Calculated properties

Compound	Space group	System	Theory	Remark	Result	measured
Sc6CoAg2	Amm2	Y substituting for Sc (site 2 of 4), 1 in 18	MACE-MPA-0 (machine-learned potential)	doubtful	ΔE_sub 0.21 eV	-
lutetium orthoniobate (LuNbO4)	C2/m	(001) slab, 20.2 Å thin film	HSE	-	calculated minimum direct energy gap 5.075 eV	-
Al2Au8Y	C2/m	(110) slab, 8.1 Å thin film	HSE	-	calculated band gap E_g 0.00 eV	-
AsFr3	P6_3/mmc	-	HSE	-	N(E) within ~0.2 eV of E_F 0.486 states/eV per atom	-
Rb4IrO4	I4/m	(100) surface, 4.1 Å film	r²SCAN	not the ground state	γ_surf 0.46 J m-2	-
indium(II) sulfide (InS)	C2/m	-	DD-RSH-CAM	-	calculated band gap E_g 1.85 eV	InS (β, orthorhombic, Pnnm): band gap 2.07 eV (indirect)
BiLuO4	I4_1/a	-	HSE	-	density 9.742 g cm⁻³; mean nearest-neighbour (NN) spacing 2.054 Å; lattice parameter along the a axis 5.259 Å; c lattice constant 11.04 Å; mean bond length at the Bi site for 4-fold coordination 2.009 Å	-
AlSe2Y4	Cmcm	(110) slab, 7.6 Å thin film	r²SCAN	-	N(E) within ~0.2 eV of E_F 0.700 states/eV per atom	-
AlHfInZr	P4mm	neutral Zr-on-Hf antisite (ZrHf), 32-site supercell, all Δμ = 0 relative to the elemental phases	HSE	doubtful: it includes the strain energy of another functional's geometry	ΔE_f -0.32 eV	-
Mg5Rh2Pt	Pbam	Co substituting for Pt, 1 in 4	MACE-MPA-0 (machine-learned potential)	-	ΔE_sub 2.46 eV	-
Pt2Sc4Zn	R-3m	Mg-on-Sc substitution (MgSc) (11-fold site), 1 in every 16 substituted	r²SCAN	-	N(E) within ~0.4 eV of E_F 0.633 states/eV per atom	-
NiPd2Sc	P4/mmm	-	PBEsol+DMFT	-	long-time d-shell moment in the paramagnet (maximum over sites) 0.298 μ_B; largest instantaneous d-electron local moment 0.981 μ_B	-
LaMgSb2	P4/nmm	neutral Mg monovacancy (VMg), periodic cell with 32 atoms	GGA-PBEsol	-	N(E) within ~0.4 eV of E_F 0.404 states/eV per atom	-
InPtTi	P-62m	-	r²SCAN	-	magnetization M 0.16 μ_B/atom	-
ZrWGe	Pnma	neutral Ge vacancy, 24-atom cell, from the pure elements	rev-vdW-DF2	-	ΔE_f 3.34 eV	-
Rh3Al4	R-3m	(0001) surface, 6.7 Å film	WC	doubtful: it includes the strain energy of another functional's geometry	γ_surf 1.65 J m-2	-
CoH6La	R-3m	Zr-on-La substitution (ZrLa), 1 in every 4 substituted	r²SCAN	doubtful	net magnetic moment of the simulation cell (spin only) 0.333 μ_B; maximum atom-resolved spin moment 0.105 μ_B	-
BaCu4O4Pb	I-4m2	-	SG4	-	average volume per atom 15.3 A^3/atom	-
BaCa2Br6	P-31m	(11-20) surface, 7.4 Å film	HSE	-	calculated band gap E_g 5.53 eV	-
Fe5CoPd2Pt2	Pmm2	-	EAM (force field)	-	polycrystalline shear modulus in the Voigt-Reuss-Hill approximation 50.61 GPa; Young's modulus E in the Hill approximation 138.5 GPa; maximum zone-centre vibrational frequency of the computational cell 259.1 cm-1; alloy formation enthalpy from the Pmmm parent compounds Fe5CoPt4 and Fe5CoPd4 11.99 meV per atom; Poisson's ratio ν_H in the Hill approximation 0.369; v_L (polycrystal) 4.449 km s⁻¹	-
AcFeH6Na	P3m1	neutral H monovacancy (VH) (site 2 of 2), 27-site supercell, all Δμ = 0 relative to the elemental phases	GGA-PBEsol	-	ΔE_f 1.48 eV	-
FePt3	P4/mmm	Sn-on-Pt substitution (SnPt) (site 2 of 2), 1 in every 24 substituted	r2SCAN+rVV10	-	N(E) within ~0.4 eV of E_F 0.649 states/eV per atom; electron spin polarization in an energy window around E_F 3.18 %; net magnetic moment of the simulation cell (spin only) 0.365 μ_B; maximum atom-resolved spin moment 3.625 μ_B	-
AlGa2Pt2	P-3m1	(10-10) slab, 11.0 Å thin film	r2SCAN+SOC	-	N(E) within ~0.2 eV of E_F 0.306 states/eV per atom	-
ferroelectric LiNbO3	R3c	-	r²SCAN	-	calculated largest E_g near the Fermi energy 3.993 eV; calculated energy gap between occupied and unoccupied states 3.993 eV	optical gap 3.78 eV (single crystal, indirect, non-reduced crystal, optical absorption)